Within HSE06, the point defect P_Pt^{0} in hexagonal LaP2Pt2Sr in P6_3/mmc, No. 194 (36 atoms per supercell) is found to have a N(E) within ~0.4 eV of E_F of 0.245 states/eV per atom. orthorhombic Al6Co2Ni2RhRu in Pmm2, No. 25 was studied in BLYP, where its N(E) within ~0.4 eV of E_F equals 0.404 states/eV per atom, its spin polarisation in the vicinity of the Fermi level equals 0.73 % and its maximum spin magnetic moment on a single atom equals 0.487 Bohr magnetons. orthorhombic CGaNb3 in Cmcm, No. 63 was studied in MS2, where its N(E) within ~0.4 eV of E_F equals 0.433 states/eV per atom. trigonal Ca2Cu2Mg in P-3m1, No. 164 was studied in v2-sregTM, where its N(E) within ~0.4 eV of E_F equals 0.679 states/eV per atom. Al substituting for Au in A15 V3Au in Pm-3n (1 in 8) was studied in PBEsol, where its N(E) within ~0.4 eV of E_F equals 1.300 states/eV per atom. The point defect Vac_Si^{0} in rhombohedral CoLa2Si in R3m, No. 160 (28 atoms per supercell) was studied in r2SCAN, where its N(E) within ~0.4 eV of E_F equals 1.071 states/eV per atom. Within MS-B86bl, the point defect Nb_Hf in tetragonal GeHf2 in I4/mcm, No. 140 (1 out of 16) is found to have a N(E) within ~0.4 eV of E_F of 0.421 states/eV per atom. Within HSEsol, the point defect Li_Al in CsCl-type AlRu (1 out of 16) is found to have a N(E) within ~0.4 eV of E_F of 0.628 states/eV per atom.